| formula | symmetry | case | theory | remark | result |
|---|---|---|---|---|---|
| amorphous In-Ga-Zn oxide (In:Ga:Zn = 4:1:1) | - | Ga atom (neighbours O at 1.82, 1.86 and 1.86 Å; H at 1.65 Å; nearest metal In at 3.14 Å; 1.65 Å from the defect) at an O vacancy holding one H (charge +1; as H on metal; the missing O was bonded to 2 In, 1 Ga and 1 Zn; nearest metals Ga at 1.9 Å, In at 2.3 Å, Zn at 2.5 Å, In at 2.7 Å and In at 3.9 Å) | r2SCAN | such values missed their lab check; a learned potential made the glass | C_Q(⁷¹Ga) -11.3 MHz; EFG asymmetry parameter η 0.65 |
| Al<sub>3</sub>O<sub>3</sub>N glass | - | one Kr atom, transition state at a single cell's bottleneck: centre to nearest atom of the empty glass 1.16 Å, shortest guest–glass separation Kr···Al 2.45 Å | r2SCAN+rVV10 | a learned potential made the glass; bonds of the glass change; the gas only turns or shifts at the saddle; a lower path may be missing | Bader charge on Kr -0.07 e; maximum atomic displacement of the glass 1.59 Å; glass-network distortion energy ΔE<sub>dist</sub> 4.45 eV; residual strain energy E<sub>strain</sub> after removing the gas 1.05 eV |
| interstitially incorporated Zn in amorphous La<sub>2</sub>O<sub>3</sub> | - | q = +2, mean over supercells | DD-PBE0 on r2SCAN geometries | not checked against measurements; a learned potential made the glass | ΔE‡ for 10 Å migration from the lowest-energy site 2.18 eV |
| HfO<sub>2</sub>/GaN(0001) | - | Hf atom (bonded to 5 O at 1.90 to 2.23 Å and 1 Ga at 2.96 Å; 1.9 Å from the defect's centre; 1.9 Å into the amorphous HfO2 from the interface at the Ga face (0001) of GaN) at an O vacancy (charge 0; 2.5 Å into the amorphous HfO2 from the interface at the Ga face (0001) of GaN) in a stack | HSE06 | one small model of the interface; atoms move off their sites | ground-state IAO charge of Hf 1.49 e |
| ZnSe | F-43m | (111) surface, 19.6 Å slab, with a stepped cut in a cell of 8.02 × 8.02 Å at 60°, on one of the slab's two faces, for the Se atom 0.83 Å below the outermost atom | r2SCAN | may depend on the slab's thickness | QTAIM atomic charge -0.85 e; minimum Se-Zn distance 2.39 Å |
| amorphous In-Ga oxide (In:Ga = 1:1) | - | O atom (bonded to 4 In at 2.15 to 2.30 Å), defect-free, quenched sample 7 | r2SCAN | such values missed their lab check; a learned potential made the glass | C_Q (e²qQ/h) of ¹⁷O 2.78 MHz; EFG asymmetry parameter η 0.68 |
| amorphous In-Ga oxide (In:Ga = 1:5) | - | Ga atom (bonded to 4 O; 3.92 Å from the defect) at an O vacancy holding one H (charge -1; as H on metal; the missing O was bonded to 3 Ga; nearest metals Ga at 1.7 Å, Ga at 1.8 Å, Ga at 2.2 Å, In at 3.2 Å and Ga at 3.4 Å) | r2SCAN | such values missed their lab check; a learned potential made the glass; metals trap two of the electrons, and in HSE06 such forms are almost never as stable as charge +1; the sign means little, as η is near 1 | C_Q(⁷¹Ga) -21.1 MHz; EFG asymmetry parameter η 0.94 |
| Cu (fcc) sigma-3 (111)[1-10] symmetric tilt grain boundary containing Ir | - | area per solute atom of 0.66 nm² | r2SCAN | not checked against measurements | surface segregation energy from a substitutional site in bulk Cu, solute at its most stable site on either fracture surface (negative if bound) 0.16 eV |